DFT results

| compound | method | interface energy E_int [J/m²] |
|---|---|---|
| RuGa/Ge(111) stack | r2SCAN meta-GGA | 0.73 |